First-principles data

r²SCAN+SOC gives Ti$_{\mathrm{Nb}}$ in Mo$_3$Nb$_2$Ta (space group P4/mmm) (on 1 of 8 sublattice sites) (remark: doubtful: it includes the strain energy of another functional's geometry) a ΔE$_{sub}$ of 0.18 eV.
revTPSS gives Ta substituting for Pt in fluorite-type PtSn2 (space group Fm-3m) (1 in 8) a mean density of states in a window of roughly ±0.4 eV centred on E$_F$ of 0.443 states/eV per atom.
DFT-PBEsol gives N$_{\mathrm{i}}^{0}$ in GeInN$_2$Zr$_4$ (space group P-6m2) (32-atom supercell, referenced to the pure elements) a formation energy E$_f$ of 0.19 eV.
DFT-PBEsol predicts that the (100) surface of CaAuCuGe2 (space group I-4m2) (10.6 Å film) has a work function of 4.17 eV.